Computed values

When a neutral H(i) center in Al5As3GaP3 (Pm, monoclinic) (24-atom cell, from the pure elements) is calculated with mBEEF (remark: doubtful: it includes the strain energy of another functional's geometry), the ΔEf is 1.96 eV. We ran DFT-r2SCAN on a Nb(Ta) center in Na3S4Ta (I-42m, tetragonal) (1 in 5) and found that its energy of substitution is 0.25 eV. When the (100) facet of Pt7V (I4/mmm, tetragonal) (7.8 Å film) is calculated with DFT-PBEsol, the magnetization M is 0.00 μB/atom. When a neutral Pt(Cr) center in CoCrPt2 (P4/mmm, tetragonal) (32-atom cell, from the pure elements) is calculated with DFT-r2SCAN (remark: doubtful: the cell may not be fully relaxed), the ΔEf is 0.38 eV.